Calculated properties

compound & space group & case & theory & remark & result \\
\hline
rutile germanium dioxide & P4$_2$/mnm & vanadium-on-Ge substitution, charge 0, spin 1/2, about D2h symmetry, nucleus: V with 6 O at 1.91 to 1.92 Å, part of the defect and with the most spin & r2SCAN on HSE06 geometries & - & net spin on the atom (in its Voronoi cell) 0.984 electrons \\
interstitial hydrogen close to the interface between Al$_2$O$_3$ and Al$_{0.25}$Ga$_{0.75}$N(0001) & - & 2.1 Å from interface 2 into the amorphous Al$_2$O$_3$, N-polar (000$\bar{1}$) Al$_{0.25}$Ga$_{0.75}$N/Al$_2$O$_3$, 1 O neighbours in charge state +1, 2 Al in charge state -1, Fermi level at the valence-band maximum of Al$_{0.25}$Ga$_{0.75}$N, referenced to H$_2$ molecules & HSE06 hybrid DFT & one site in one model; not checked against measurements & formation energy (charge +1) -1.82 eV; formation energy (charge 0) 2.56 eV \\
outward hopping of O atoms at the Ti$_5$Si$_3$(0001) surface with Si/Ti termination & - & O coverage 2.1 nm⁻², lowest-energy subsurface site (depth ≤ 2.15 Å) → lowest-energy adsorption site & rev-vdW-DF2 + harmonic transition-state theory & not checked against measurements & log10 of the rate constant in s⁻¹ (200 °C) -3.2; log10 of the rate constant in s⁻¹ (300 °C) -0.4; log10 of the rate constant in s⁻¹ (400 °C) 1.5 \\
bare GaN(10-10) & - & ordered monolayer of the phosphonic acid C11H23O3P (R-PO(OH)2 → RPO3H* + H*, R = undec-10-enyl, H* on a surface anion), 2.43 molecules per nm², 2 per cell & rev-vdW-DF2 & this kind of calculation missed its lab check; protons moved, so the layer isn't quite the equation's product & monolayer thickness (from the uncoated surface's top atom to the molecules', not counting H) 8.5 Å \\
bare RuO$_2$(110) surface & - & ordered monolayer of the phosphonic acid C18H39O3P (R-PO(OH)2 → RPO3H* + H*, R = octadecyl, H* on a surface anion), coverage 2.55 molecules nm⁻², 1 per surface cell & rev-vdW-DF2 & not checked against measurements; r2SCAN+rVV10's magnetism here may be an artefact & work function of the uncoated surface 5.68 eV \\
amorphous ternary oxide containing indium and gallium in a mole ratio of 1 to 1 & - & In atom (bonded to 5 O; 3.35 Å from the defect) at an O vacancy with one H 3.7 Å away (charge -1; as H on metal; the missing O was bonded to 1 In and 2 Ga; the metals nearest to the vacant site are In at 1.5 Å, In at 2.0 Å, In at 2.4 Å, In at 3.3 Å and Ga at 3.3 Å) & LAK on r2SCAN geometries & such values missed their lab check, which had only other elements; a learned potential made the glass; it may ionize in a larger cell; metals trap two of the electrons, and in HSE06 such forms are almost never as stable as charge +1 & quadrupole coupling C_Q of ¹¹⁵In -96 MHz \\
Ir(111) with one fcc-bound O atom per four top-layer Ir atoms (2×2 periodicity) & - & surface Ir atom (bonded to 9 Ir, and to P of the adsorbate; 1.0 Å below the adsorbate-free surface's top heavy atom) beside intact adsorbed PCl3, surface coverage 0.98 nm⁻² & r2SCAN ΔSCF on r2SCAN+rVV10 geometries & its lab check passed, but had no case like this; at best metastable, as a reacted form is lower & core-level Ir 4f7/2 binding energy (from the Fermi level, calibrated to one measured line) 60.68 eV; core-level Ir 4f7/2 binding-energy shift (relative to the substrate's own line) -0.13 eV; initial-state part of the Ir 4f7/2 shift (relative to the substrate's own line) -0.43 eV; final-state (screening) part of the Ir 4f7/2 shift (relative to the substrate's own line) 0.30 eV \\
V_C near the nitrided SiO$_2$/4H-SiC interface on the polar faces & - & 1.3 Å into the 4H-SiC from interface 1, the Si face, (0001), of 4H-SiC against nitrided SiO2, at a site bonded to 4 Si & HSE06 hybrid DFT & one site in one model; the defect moves or rebonds away from this site; this method missed its lab check & vertical level above valence band of 4H-SiC (charge +2 to +1) 2.28 eV; relaxation energy after the vertical transition (charge +2 to +1) 0.67 eV; vertical level above valence band of 4H-SiC (charge +1 to +2) 0.68 eV; relaxation energy after the vertical transition (charge +1 to +2) 0.93 eV; mass-weighted displacement ΔQ between the charge states (+2/+1) 2.3 amu^½ Å \\
α-cristobalite SiO2(101) with 4.9 single silanols per nm² & - & band of the symmetric Sn-N stretch of N bonded to two C and Sn (mixed with the skeletal bend at N bonded to two C and Sn; one mode per cell) at the reacting site after the step O-SiMe3* + Sn(NMe2)4 → O-Sn(NMe2)3* + SiMe3(NMe2) (earlier: SiMe3(NMe2) binds at O-H and loses NMe2 as HNMe2), 1.6 nm² cell & rev-vdW-DF2 & such values missed their lab check in r2SCAN+rVV10; the product may have lower forms & harmonic wavenumber 476 cm-1 \\
BN & F-43m & vacancy-mediated zinc diffusion on the boron sublattice, path: the lowest for long-range travel, charge -4 & HSE06 hybrid DFT & the pair may not be bound; not checked against measurements & lowest principal value of the saddle's elastic dipole less the ground state's orientation average (positive if it expands the crystal) -8.9 eV; middle principal value of the saddle's elastic dipole less the ground state's orientation average (positive if it expands the crystal) -2.7 eV; highest principal value of the saddle's elastic dipole less the ground state's orientation average (positive if it expands the crystal) 15.5 eV \\
monoclinic ZrO2 & P21/c & Ti on Zr's site next to a vacancy of O, charge +1, spin 1/2, on the O site with 3 Zr at a mean 2.09 Å, about C1 symmetry, nucleus: Zr with 6 O at 2.00 to 2.25 Å, 3.59 Å from the atom with the most spin & DD-PBE0 on HSE06 geometries & hardly checked against measurements for such a metal; the isotropic part is numerically unsure by about 3 MHz; the isotropic part lacks core polarization & isotropic ⁹¹Zr hyperfine coupling a 5.41 MHz \\
surface decomposition of SiFI* to SiF* + I* on the Si termination of Mo$_5$Si$_3$(110) & - & - & r2SCAN+rVV10//rev-vdW-DF2 & not checked against measurements & reaction energy (each species adsorbed separately) -0.59 eV \\
hydrogenated silicon-rich silicon nitride (SRN, a-SiN:H, H atomic fraction 13%) represented by Si$_{52}$N$_{56}$H$_{16}$ & - & reaction Si-H + HCl → Si-Cl + H2 of one molecule with one Si-H bond, at one 1.48 Å bond picked as typical, with the attacked Si bonded to 1 H and 3 N, and the leaving H to 1 Si, with the molecule beside it, before it reacts & r2SCAN+rVV10 & the glass is a bond-switching model & Bader charge of the attacked Si 3.01 e; Bader charge of the leaving H -0.67 e; Bader charge of the molecule's Cl -0.43 e; Bader charge of the transferred H 0.36 e \\
the reaction CO* → C* + O* on Rh(211) precovered with 5.6 C per nm² & - & 1.07 nm² cell & r2SCAN+rVV10//rev-vdW-DF2 & not checked against measurements; the surface itself rearranges; the layer has a lower arrangement that the search missed; the slab's lower magnetic state isn't used & reaction energy (each species adsorbed separately) 1.12 eV \\
initially unpassivated ruthenium (10$\bar{1}$0) surface with iodine adsorbed to an areal density of 4.4 atoms/nm² & - & reaction HI(g) → I(surface) + 1/2 H2(g), A = 0.92 nm² per surface cell & rev-vdW-DF2//r2SCAN+rVV10 & r2SCAN+rVV10 missed its lab check; r2SCAN+rVV10's magnetism here may be an artefact & mean reaction energy (from zero up to this coverage) -2.46 eV \\
gas-phase ion-pair formation e⁻ + As(NEt2)2(OH) → As(NEt2)2⁺ + OH⁻ + e⁻ & - & - & ωB97M-V//ωB97X-D3(BJ) & not checked against measurements & thermochemical threshold energy at 0 K 7.60 eV \\
amorphous In-Zn oxide (In:Zn = 1:2) & - & O atom (neighbours Zn at 1.89 Å (which has 3 O), Zn at 2.07 Å (4 O), In at 2.29 Å (6 O), In at 2.32 Å (5 O); 2.3 Å from the defect) at an O vacancy (charge 0; the missing O was bonded to 5 Zn; nearest metals Zn at 1.7 Å, Zn at 1.8 Å, Zn at 2.0 Å, Zn at 2.1 Å and Zn at 2.5 Å), 1 eV broadening, energy scale calibrated to ZnO's measured peak & r2SCAN with a full core hole & not checked against measurements; a learned potential made the glass; it may ionize in a larger cell & peak cross-section of the O K-edge absorption (1st of 3 peaks) 1.18 Mb; peak cross-section of the O K-edge absorption (2nd of 3 peaks) 0.57 Mb; peak cross-section of the O K-edge absorption (3rd of 3 peaks) 0.50 Mb \\
amorphous ternary oxide containing gallium and zinc in a mole ratio of 1 to 1 & - & O atom (bonded to 2 Ga and 2 Zn at 1.85 to 2.14 Å), defect-free quenched configuration #4 & LAK on r2SCAN geometries & such values missed their lab check; a learned potential made the glass & quadrupole coupling C_Q of ¹⁷O 2.83 MHz \\
thermal ALD cycle MoCl$_4$ / purge / SiH$_4$ / purge for Mo on Mo(111) & - & doses: 10 Pa for 2 s then 100 Pa for 10 s, with 5 s purges & a mean-field microkinetic model on rev-vdW-DF2 (worse than guessing on published processes) & this model missed its lab check; some by-products' volatility is assumed; by-products leave only because the model's crowding weakens their binding; self-limited growth & net Mo growth per cycle (400 °C) 9.2 atoms/nm² \\
Cu(cod) adsorbed on Al/Cu-terminated θ-CuAl2(101) & - & cod: 1,5-cyclooctadiene & r2SCAN+rVV10//rev-vdW-DF2 & the same calculation in rev-vdW-DF2 missed its lab check & formation energy (against Cu(s), CH4(g) and H2(g)) 8.36 eV \\
monoclinic hafnium oxide & P2$_1$/c & Si-W pair (Si$_\text{Hf}$–W$_\text{Hf}$), overall spin moment 1 μB when the defect charge is +1, 2 μB when it is 0, metastable arrangement when it is +1 & DD-r2SCAN & such values missed their lab check & relaxation energy (charge +1, from the geometry of charge 0) 0.94 eV; Huang Rhys factor (charge +1, from the geometry of charge 0) 18; effective phonon energy (charge +1, along the +1/0 configuration coordinate) 45 meV; relaxation energy (charge 0, from the geometry of charge +1) 0.97 eV; Huang Rhys factor (charge 0, from the geometry of charge +1) 19; effective phonon energy (charge 0, along the +1/0 configuration coordinate) 44 meV \\
amorphous ternary oxide containing indium and gallium in a mole ratio of 2 to 1 & - & metal atom (of those within 4 Å) whose 1s level changes most at an O vacancy (charge +2) & LAK ΔSCF on r2SCAN geometries & not checked against measurements; a learned potential made the glass; some sites aren't minima in HSE06; some sites include a lasting rearrangement of the glass & scatter (1σ) of the core-level Ga 2p binding-energy shift (over 14 sites where that is Ga) 0.27 eV \\
aqueous conversion of [Mn(C2O4)(OH)(H2O)3]⁻ (octahedral, sextet, ligand bound by 2 carboxyl O) to [Mn(C2O4)(OH)(H2O)2]⁻ (trigonal bipyramidal, sextet, ligand bound by 2 carboxyl O) & - & balanced by liquid water; ligand, in any protonation state: oxalate & ωB97M-V/SMD//B3LYP-D4 with 12 explicit outer waters and a learned potential's vibrations & not checked against measurements; unsure by about 10 kJ/mol & standard Gibbs energy change at 25 °C 39.0 kJ/mol \\
amorphous ternary oxide containing gallium and zinc in a mole ratio of 1 to 5 & - & O atom (bonded to 1 Ga and 2 Zn; 3.21 Å from the defect) at interstitial H (charge -1; as a hydroxyl; nearest metals Ga at 2.2 Å, Ga at 2.5 Å, Zn at 2.6 Å, Zn at 2.6 Å and Zn at 2.9 Å) & HSE06 on r2SCAN geometries & such values missed their lab check; a learned potential made the glass; it may ionize in a larger cell; metals trap two of the electrons, and in HSE06 such forms are almost never as stable as charge +1 & quadrupole coupling C_Q of ¹⁷O 3.75 MHz \\